First-principles data

According to r²SCAN+rVV10, RuTl2KCl6 [Pmmn, orthorhombic] has a nearest-neighbour bond length d(Ru–Cl) of 2.35 Å, a nearest-neighbour bond length d(K–Cl) of 2.97 Å and a nearest-neighbour bond length d(Tl–Cl) of 3.17 Å.
According to DFT-r2SCAN, FeNa2GeS4 [I-4, tetragonal] has a nearest-neighbour bond length d(Ge–S) of 2.23 Å, a nearest-neighbour bond length d(Fe–S) of 2.31 Å and a nearest-neighbour bond length d(Na–S) of 2.75 Å.
According to DFT-r2SCAN, Ga8CuPd2 [C2/m, monoclinic] has a nearest-neighbour bond length d(Pd–Ga) of 2.47 Å, a nearest-neighbour bond length d(Cu–Ga) of 2.52 Å and a smallest gallium–gallium separation d_min of 2.55 Å.
According to DFT-r2SCAN, Fe3CuAl4 [P4/mmm] has a nearest-neighbour bond length d(Fe–Al) of 2.50 Å and a nearest-neighbour bond length d(Cu–Al) of 2.58 Å.
According to DFT-r2SCAN, Au6Y2Si3 [P-62m, hexagonal] has a nearest-neighbour bond length d(Au–Si) of 2.39 Å and a nearest-neighbour bond length d(Y–Au) of 3.04 Å.
At the r²SCAN+rVV10 level, C20H28S4 [P-1, triclinic] shows a nearest-neighbour bond length d(C–H) of 1.09 Å, a smallest carbon–carbon separation d_min of 1.34 Å and a nearest-neighbour bond length d(C–S) of 1.74 Å.
At the DFT-r2SCAN level, LaRhPdSnAs [P4/nmm] shows a nearest-neighbour bond length d(Rh–As) of 2.48 Å, a nearest-neighbour bond length d(Rh–Sn) of 2.65 Å, a nearest-neighbour bond length d(Pd–Sn) of 2.67 Å and a nearest-neighbour bond length d(La–As) of 3.22 Å.
According to DFT-r2SCAN, Al3Au7 [P6_3mc, hexagonal] has a nearest-neighbour bond length d(Au–Al) of 2.58 Å.
According to DFT-r2SCAN, TiWRh6 [P-6m2] has a smallest rhodium–rhodium separation d_min of 2.68 Å, a nearest-neighbour bond length d(W–Rh) of 2.69 Å and a nearest-neighbour bond length d(Ti–Rh) of 2.70 Å.
At the r²SCAN+U level, V(CO3)2 [C2/c] shows a nearest-neighbour bond length d(C–O) of 1.25 Å and a nearest-neighbour bond length d(V–O) of 1.84 Å.
According to DFT-r2SCAN, La3Rh4As4 [Immm] has a nearest-neighbour bond length d(Rh–As) of 2.43 Å, a nearest-neighbour bond length d(La–As) of 3.17 Å and a nearest-neighbour bond length d(La–Rh) of 3.20 Å.
At the DFT-r2SCAN level, Cu2La2Si [C2/m, monoclinic] shows a nearest-neighbour bond length d(Cu–Si) of 2.42 Å, a nearest-neighbour bond length d(La–Cu) of 3.04 Å and a nearest-neighbour bond length d(La–Si) of 3.14 Å.
According to r²SCAN+rVV10, Cs5HI4 [I4, tetragonal] has a nearest-neighbour bond length d(Cs–H) of 3.16 Å and a nearest-neighbour bond length d(Cs–I) of 3.73 Å.
According to r²SCAN+rVV10, C22H12Cl2 [P21/c] has a nearest-neighbour bond length d(C–H) of 1.08 Å, a smallest carbon–carbon separation d_min of 1.36 Å and a nearest-neighbour bond length d(C–Cl) of 1.73 Å.
At the r²SCAN+rVV10 level, Ca(OH)I·4H2O [P-1] shows a nearest-neighbour bond length d(O–H) of 0.97 Å, a nearest-neighbour bond length d(Ca–O) of 2.38 Å and a nearest-neighbour bond length d(H–I) of 2.53 Å.
At the r²SCAN+U level, VIn2O5 [Cmcm, orthorhombic] shows a nearest-neighbour bond length d(V–O) of 1.83 Å and a nearest-neighbour bond length d(In–O) of 2.05 Å.